Ga2O3 (amorphous), Ga atom (bonded to 5 O; 3.97 Å from the defect) at an O vacancy holding two H (charge 0; as two H on metals; the missing O was bonded to 4 Ga; nearest metals Ga at 1.8 Å, Ga at 2.1 Å, Ga at 2.2 Å, Ga at 2.3 Å and Ga at 3.2 Å)
functional: r²SCAN
remark: such values missed their lab check; a learned potential made the glass
quadrupole coupling C_Q of ⁷¹Ga: 14.9 MHz
field-gradient asymmetry η: 0.63

one added water molecule (whole or as two hydroxyls) in amorphous In-Ga oxide (In:Ga = 1:1), at a site beside a void where it rests at charge 0 as two hydroxyls, with O bonded to In at 2.16 Å, In at 2.16 Å, Ga at 2.17 Å, and O bonded to Ga at 2.09 Å, In at 2.18 Å, Fermi level at the conduction band minimum, against water vapour
functional: HISS
remark: a learned potential made the glass; not checked against measurements, and a related check on crystals missed; without dispersion; one site in one model
formation energy (charge 0): -0.89 eV

amorphous Si3N4 with 4.3 NH2 and 4.3 NH per nm², reaction [C2H3O2]* + HfCp2Me2 → Me* + [C2H3O2]Hf(C5H5)2Me (HfCp2Me2 = bis(cyclopentadienyl)dimethylhafnium) at a full inhibitor layer of acetic acid (bound by AcOH + NH2* → C2H3O2* + NH3; 4.3 per nm²), 1.16 nm² cell
functional: HSE06-D3(BJ)//r2SCAN+rVV10
remark: not checked against measurements; its edge-sharing tetrahedra may be unusually reactive; one patch of a glass that a learned potential made; other bonds change too; the slab has a lower form
reaction energy (from the separated reactants to the adsorbed products): -1.38 eV
reaction energy (from the separated reactants to the separated products): -0.72 eV

4H-SiC (#186), gallium incorporated on the carbon sublattice, at the 2b Wyckoff position with 4 Si nearest neighbours, average distance 1.88 Å
functional: HSE
remark: not checked against measurements
zero phonon line (hole capture at charge -1): 1.65 eV
relaxation energy (hole capture at charge -1): 0.35 eV
mean phonon energy (hole capture at charge -1): 83 meV
lower bound on the Huang Rhys factor (hole capture at charge -1): 4.2
classical barrier to nonradiative capture (hole capture at charge -1): 1.20 eV
emission peak if radiative (hole capture at charge -1): 1.30 eV

isolated Ag atom on defective free-standing ML GaSe (one V_Se, upper face), at the transition state for crossing the sheet
functional: r2SCAN+rVV10
deformation energy of the sheet: 3.09 eV

Pca2₁ ZrO2 with 3.12% Ca on cation sites, compensated by vacancies on 1.56% of O sites, in-plane lattice fixed to the polar phase's (111) plane at -1% biaxial strain, most stable orientation of this phase, one Zr31CaO63 special quasirandom structure
functional: r²SCAN
remark: not checked against measurements
shortest edge of the pseudocubic cell: 5.061 Å
middle edge of the pseudocubic cell: 5.101 Å
longest edge of the pseudocubic cell: 5.265 Å

amorphous ternary oxide containing gallium and zinc in a mole ratio of 5 to 1, O atom (bonded to 3 Ga; 2.60 Å from the defect) at an O vacancy holding one H (charge -1; as H on metal; the missing O was bonded to 3 Ga; nearest metals Ga at 1.5 Å, Ga at 1.7 Å, Ga at 2.1 Å, Ga at 3.2 Å and Ga at 3.4 Å)
functional: LAK on r2SCAN geometries
remark: such values missed their lab check; a learned potential made the glass; metals trap two of the electrons, and in HSE06 such forms are almost never as stable as charge +1
quadrupole coupling C_Q of ¹⁷O: 5.37 MHz

gas-phase reaction Co(nacnac)3 → Co(nacnac)2 + nacnac, nacnac: N,N'-dimethyl-2,4-pentanediiminato
functional: a collision-limit estimate on r2SCAN-D4//PBE0-D3(BJ)
remark: not checked against measurements; the functionals disagree widely
log10 of an upper bound on the high-pressure rate constant in s⁻¹ (200 °C): 8.6
log10 of an upper bound on the high-pressure rate constant in s⁻¹ (300 °C): 11.4

otherwise adsorbate-free Si(001) 2×1 surface with one P atom in the subsurface directly under the adsorption site, reaction GeH3* → GeH2* + H* (decomposition of an adsorbed fragment; the group's H moves to a surface Si atom that is three or more bonds from its site, and its Ge atom bonds to a surface Si atom that is two bonds from its site) at the two atoms of one dimer (Si-GeH3 and Si-H), periodic surface cell, 2.36 nm²
functional: rev-vdW-DF2//r2SCAN+rVV10
remark: not checked against measurements; a bare dimer is flat rather than buckled in some state
reaction energy: -0.88 eV
reaction energy (to the product, at the best site found): -1.15 eV

Ta (Im-3m), Nb on Ta's site
functional: r²SCAN
remark: the same calculation in PBEsol missed its lab check
relaxation volume: 0.0 Å³
slope of the formation energy with tensile biaxial strain in the (110) plane: 0 meV/%
slope of the formation energy with tensile strain under uniaxial stress along [100]: 0 meV/%

gas-phase dissociative ionization e⁻ + In(EtCp)Me2 → In(EtCp)Me + CH3⁺ + 2 e⁻
functional: r2SCAN-D4//ωB97X-D3(BJ)
remark: not checked against measurements
thermochemical threshold energy at 0 K: 12.39 eV

rutile-structured TiO2 with 2 aluminum substituted for titanium and 1 missing oxygen atom per 8 formula units, most energetically favorable configuration examined, (001) film with 0% biaxial misfit strain, symmetry Cm
functional: r2SCAN+rVV10
remark: not checked against measurements
strain energy relative to the stress-free cell: 0.0 meV per formula unit
mean in-plane stress (positive if tensile): 0.0 GPa

splitting of surface-bound SiCl2N(C(CH3)(NCH(CH3)2))(CH(CH3)2) into surface-bound SiCl2 and N,N'-diisopropylacetamidinate fragments on the Si-terminated (111) face of CoSi2, iPr-amd: N,N'-diisopropylacetamidinate
functional: rev-vdW-DF2
remark: this method missed its lab check
activation barrier from the adsorbed reactant: 0.98 eV

polar orthorhombic (Pca21) HfO2 with Mg on 3.12% of the cation sites and compensating vacancies on 1.56% of the O sites, (111) film at -2% biaxial strain, one quasi-random Hf31MgO63 cell, single domain, axis 1 the long one and 3 along the polarization as counted from fluorite
functional: LDA
remark: not checked against measurements
piezoelectric constant d33,f of a clamped film (along its normal): -2.24 pm/V

anatase-type TiO2 with Ti-site co-doping by 2 Sc and 1 W per 8 formula units, lowest-energy configuration found, zero stress, space group Cm, ideal anatase axes with a ≤ b
functional: LDA
remark: the same calculation in PBEsol on the r2SCAN+rVV10 structure missed its lab check
optical permittivity along a: 6.13
optical permittivity along b: 5.98
optical permittivity along c: 5.57

the gas-phase reaction [Ca(NEt2)2]2 → 2 Ca(NEt2)2
functional: a collision-limit estimate on ωB97M-V//PBE0-D3(BJ)
remark: not checked against measurements
log10 of an upper bound on the high-pressure rate constant in s⁻¹ (200 °C): -4.4
log10 of an upper bound on the high-pressure rate constant in s⁻¹ (300 °C): 0.1
log10 of an upper bound on the high-pressure rate constant in s⁻¹ (400 °C): 3.1

RhAl (#221), pure shear stress on the (112) plane in the [-1-11] direction
functional: RPBE
remark: the same calculation in r2SCAN missed its lab check
ideal shear strength (first peak of the true stress): 11.9 GPa

(In, Nb):HfO2, antipolar orthorhombic Pbca, In/(all cations) = 6.25%, Nb/(all cations) = 6.25%, zero external stress, random alloy modelled by one Hf28In2Nb2O64 SQS
functional: GGA-PBEsol
remark: not checked against measurements
shortest edge of the pseudocubic cell: 4.989 Å
middle edge of the pseudocubic cell: 5.047 Å
longest edge of the pseudocubic cell: 5.216 Å

methylated silica glass (SiCOH) with three Si atoms for every two methyl groups (simulation cell Si27C18O45H54), reaction Si-CH3 + HF → Si-F + CH4 of one molecule with one Si-CH3 bond, attack at the Si of one SiO3C1 unit, 1.83 Å bond picked for low saddle-point energy, leaving C attached to 3 H and 1 Si at 110°, 111° and 113° to this bond
functional: PBE0-D3(BJ) on r2SCAN+rVV10 geometries
remark: not checked against measurements; the glass is a bond-switching model
energy of the molecule beside the bond before it reacts (relative to the free gas and the empty glass): -0.36 eV

ZnO, aluminum incorporated on the zinc sublattice, charge +1, atom: Zn with 4 O at 1.95 to 2.05 Å, 3.2 Å from the defect
functional: HSE06 ΔSCF on r2SCAN geometries
remark: such values missed their lab check, which had only other elements
core-level Zn 2p binding-energy shift (relative to the perfect crystal): 0.60 eV

the reaction RuH2(PF3)4(g) + 1/4 (CH3)3CNH2(g) → Ru(s) + 4 PF3(g) + CH4(g) + 1/4 NH3(g)
functional: RPBE//rev-vdW-DF2
remark: this method missed its lab check, putting depositions too far uphill
electronic reaction energy: 0.83 eV
reaction free energy with each gas at 1 bar (200 °C): -2.29 eV
reaction free energy with each gas at 1 bar (300 °C): -2.90 eV
reaction free energy with each gas at 1 bar (400 °C): -3.50 eV

the gas-phase dissociation Zr(SMe)4 → Zr(SMe)3 + SMe
functional: ωB97M-V//ωB97X-D3(BJ)
remark: not checked against measurements
bond dissociation energy at 0 K: 3.64 eV

α-cristobalite SiO2(101) with 4.9 single silanols per nm², etch step (*O)3SiF + CF2(g) → (*O)2SiF-CF2-*O (CF2 inserting into the Si-O back bond), 1.63 nm² cell
functional: transition-state theory on RPBE//r2SCAN+rVV10
remark: r2SCAN+rVV10 missed its lab check on barriers
log10 of the rate of crossing the barrier in s⁻¹ (from the gas at 1 Torr, per free site, 25 °C): -15.1
log10 of the rate of crossing the barrier in s⁻¹ (from the gas at 1 Torr, per free site, 250 °C): -8.2
log10 of the rate of crossing the barrier in s⁻¹ (from the gas at 1 Torr, per free site, 600 °C): -4.4
log10 of the rate constant of crossing the barrier in s⁻¹ (from the adsorbed state, 25 °C): -5.6

bare anatase TiO2(101), ordered monolayer of the amine C10H6F17N (R-NH2 → RNH2*, R = 1H,1H,2H,2H-perfluorodecyl)
functional: rev-vdW-DF2
remark: not checked against measurements; a small difference, which magnifies errors
reaction energy per added molecule (on going from 2.07 to 2.58 per nm², negative if favourable): -1.9 eV
reaction energy per added molecule (on going from 2.58 to 3.45 per nm², negative if favourable): -1.6 eV

an isolated pair of neutral Ru and In atoms, lowest electronic state found, classical scattering by the repulsive part of the potential, In striking Ru at rest, by laboratory energy
functional: scalar-relativistic r2SCAN
remark: not checked against measurements
nuclear stopping cross section (at 214 eV): 553 eV Å²
nuclear stopping cross section (at 641 eV): 1060 eV Å²
nuclear stopping cross section (at 2136 eV): 1980 eV Å²
nuclear stopping cross section (at 6408 eV): 3280 eV Å²

the reaction (CH3)3CNH2* → CH3C(CH2)(CH3)NH2* + H* on Rh(111)
functional: harmonic transition-state theory on rev-vdW-DF2
remark: this method missed its lab check on barriers
log10 of the forward rate constant in s⁻¹ (200 °C): 6.9
log10 of the forward rate constant in s⁻¹ (300 °C): 7.9
log10 of the forward rate constant in s⁻¹ (400 °C): 8.6
log10 of the backward rate constant in s⁻¹ (300 °C, per site at unit coverages): 7.4
log10 of the reaction probability per collision from the gas (300 °C): 0.0

CrB-type HfAl, geometry optimized at the r²SCAN level, axis convention a < c < b
functional: LAK
product ρλ of resistivity and mean free path (constant mean free path, along a): 7.07 ×10⁻¹⁶ Ω m²
product ρλ of resistivity and mean free path (constant mean free path, along b): 21.1 ×10⁻¹⁶ Ω m²
product ρλ of resistivity and mean free path (constant mean free path, along c): 19.6 ×10⁻¹⁶ Ω m²
product ρλ of resistivity and mean free path (constant mean free path, from the conductivity's mean over directions): 12.5 ×10⁻¹⁶ Ω m²

pair of neutral H and Rh atoms in vacuum, interaction energy as a fraction of the bare internuclear repulsion, lowest state identified
functional: scalar-relativistic r2SCAN
remark: not checked against measurements
screening function (0.25 Å apart): 0.228
screening function (0.3 Å apart): 0.188
screening function (0.35 Å apart): 0.155
screening function (0.4 Å apart): 0.126
screening function (0.45 Å apart): 0.102
screening function (0.5 Å apart): 0.0819

transition state of the gas-phase protolysis Rh(Me-amd)(CO)2 + HCOOH → Rh(HCOO)(CO)2 + HMe-amd, singlet path; HMe-amd: N,N'-dimethylacetamidine, Me-amd: N,N'-dimethylacetamidinate
functional: ωB97X-D3(BJ)
Rh-N distance (breaking bond): 2.12 Å
Rh-N Mayer bond order (breaking bond): 0.57
H-O distance (breaking bond): 1.47 Å
H-O Mayer bond order (breaking bond): 0.31
Rh-O distance (forming bond): 2.43 Å
Rh-O Mayer bond order (forming bond): 0.24

the gas-phase reaction Mn(dmae)2 → Mn(dmae) + dmae, dmae: 2-dimethylaminoethoxo
functional: ωB97M-V//PBE0-D3(BJ)
remark: not checked against measurements; the functionals disagree widely
bond dissociation enthalpy at 298 K: 436.7 kJ/mol
Gibbs energy of reaction at 298 K and 1 bar: 374 kJ/mol
Gibbs energy of reaction at 500 K and 1 bar: 329 kJ/mol
Gibbs energy of reaction at 700 K and 1 bar: 284 kJ/mol

amorphous 1:1:2 indium-gallium-zinc oxide, Zn atom (bonded to 3 O; 3.47 Å from the defect) at an O vacancy (charge 0; the missing O was bonded to 1 In, 1 Ga and 2 Zn; nearest metals In at 1.5 Å, Zn at 2.2 Å, Zn at 2.3 Å, Ga at 2.7 Å and Zn at 3.5 Å)
functional: r²SCAN
remark: not checked against measurements; a learned potential made the glass; with the core hole its sign may differ
initial-state Zn 1s binding-energy shift (relative to its element's mean in the defect-free film): 0.56 eV
initial-state Zn 1s binding-energy shift (relative to the same atom without the defect): -0.30 eV

freestanding (111)-oriented Hf0.5Zr0.5O2 thin film 6 cation layers thick, cut from the ferroelectric orthorhombic Pca2_1 phase, c as the polar axis, Hf layers alternating with Zr layers, 45 Å² surface cell with 1 H⁺ bound to the negative side and 1 OH⁻ to the positive side
functional: r2SCAN on r2SCAN+rVV10 geometries
remark: not checked against measurements; sensitive to the arrangement of H
vacuum level at the polarization's positive face minus that at its negative face: 0.64 eV